DFT results

* Mg3Rh4Sn [Im-3m]: DFT-r2SCAN atomic volume 15.1 Å^3/atom
* CuAu-ordered GaAlAs2 [P-4m2]: a fit to the RPA's screening (on r2SCAN's bands) range-separation parameter of the model dielectric function 1.19 Å⁻¹
* CaMnSe2 [R-3m]: r2SCAN+rVV10 magnetic moment 0.00 μB per atom
* MgCd2ZnSe4 [I-42m]: r2SCAN+rVV10 modulus of elasticity in shear 18 GPa, E 48 GPa
* Sc3Ge2 [P4/mbm], interstitial B: DFT-r2SCAN (remark: with a doubt in its output) B–host binding energy for a single guest atom -0.18 eV
* Sc4O3 [I4/mmm], spin-restricted: DFT-r2SCAN density 4.23 g/cc, cohesion energy 6.19 eV/atom, D(E_F) 0.636 per eV per atom
* Ba8AuBi5 [I-4]: r2SCAN+rVV10 formation enthalpy -1.14 eV/atom
* TlNbF6(01-12) [R-3]: HSE06, as a correction to r2SCAN+rVV10 HSE06 ionization potential 9.04 eV, hybrid-functional (HSE06) electron affinity at the most stable facet 3.77 eV